{"compound": "YMg5Zn14O(OH)20F19", "space_group": "P1", "method": "r²SCAN", "compression modulus [GPa]": 104}
{"compound": "TiMnGe", "space_group": "Pnma", "method": "r²SCAN", "compression modulus [GPa]": 118}
{"compound": "Rb2Y3BO4N2", "space_group": "R-3m", "method": "r²SCAN", "compression modulus [GPa]": 92}
{"compound": "Na2La2AlV2O10", "space_group": "I4/mmm", "method": "r²SCAN", "compression modulus [GPa]": 145}
{"compound": "PdIn11W12O48", "space_group": "Cm", "method": "r2SCAN+U", "compression modulus [GPa]": 205}
{"compound": "Ba2Ti4O7N", "space_group": "I4/mmm", "method": "r²SCAN", "compression modulus [GPa]": 155}
{"compound": "MoPt3", "space_group": "C2/m", "method": "r²SCAN", "compression modulus [GPa]": 287}
{"compound": "RuRh3", "space_group": "Pm-3m", "method": "r²SCAN", "compression modulus [GPa]": 298}